| crystal | space group | case | method | result | measured |
|---|---|---|---|---|---|
| diantimony trisulfide | Pnma | [010] axis strained uniaxially by -0.75% | CHGNet 0.3.0+D3(BJ) (machine-learned potential) | lowest zone-centre optic mode frequency (negative when imaginary) 11.14 cm-1 | - |
| 3C-aluminium nitride | - | -2% (111) biaxial strain | GGA-PBE | lowest zone-centre optic mode frequency (negative when imaginary) 656.1 cm-1; relative permittivity εr (electronic contribution, averaged over directions) 4.579; polarization-averaged long-wavelength refractive index 2.140; optical birefringence (extraordinary minus ordinary) 0.021 | unstrained AlN (wurtzite, P63mc): refractive index = 2.25 (at 400 nm); unstrained AlN (zinc blende, F-43m): electronic permittivity = 4.2 |
| yttrium orthoniobate | P4̄m2 | - | GGA-PBEsol | lowest zone-centre optic mode frequency (negative when imaginary) -193.8 cm-1 | - |
| Co₂CuAl | P3m1 | - | EAM (force field) | lowest zone-centre optic mode frequency (negative when imaginary) 78.39 cm-1 | - |